When Bi (0001) on a quartz-type SiO2 (0001) substrate is calculated with r2SCAN+rVV10 (remark: this method failed a lab check: a work of adhesion's change between two substrates), the Young contact angle θY is 99 degrees. When Au (001) on a B-terminated NbB2 (0001) substrate is calculated with r2SCAN+rVV10, the Young contact angle θY is 45 degrees. When Au (001) on a NbSi2 (11−21) substrate is calculated with r2SCAN+rVV10, the Young contact angle θY is 0 degrees. When NiAl (110) on a NbC (110) substrate is calculated with r2SCAN+rVV10, the Young contact angle θY is 28 degrees. We ran r2SCAN+rVV10 on Pt(111) on MoB(110) (α-MoB structure) (remark: this method failed its lab check) and found that its Young contact angle θY is 30 degrees.